Task: estimate the r2SCAN meta-GGA result for Fe₂CoPt in P4/mmm, tetragonal.
Answer: average Bader charge of Fe 0.52 e, average Bader charge of Co -0.23 e and average Bader charge of Pt -0.81 e

Q: What does r2SCAN meta-GGA give for Mn₄Rh₄Pt₅ in I4/m, tetragonal?
A: The average Bader charge of Mn is 0.95 e, the average Bader charge of Rh is -0.21 e and the average Bader charge of Pt is -0.59 e.